Computed values

Crystal  Symmetry  Functional  Result
monoclinic Co1 Ni8 Pt2  C2/m  DFT (r2SCAN)  magnetization M 0.78 μB/atom
monoclinic Au1 Ge1 In1 S2 Se2  C2  DFT-PBEsol  calculated lowest direct bandgap 0.649 eV